Calculated properties

rev-vdW-DF2 run on (101) surface of α-cristobalite SiO2 with 4.9 Q³ silanols/nm², band of the O-H stretch of weakly hydrogen-bonded OH bonded to Si (2 modes per cell) at the reacting site before the step O-Ru(C5H5)* + HCOOH → O-Ru(O2CH)* + CpH (earlier: RuCp2 binds at O-H and loses Cp as CpH), lateral cell size 1.6 nm² (remark: not checked against measurements) finished: infrared intensity (per cell, field normal to the surface) = 15 km/mol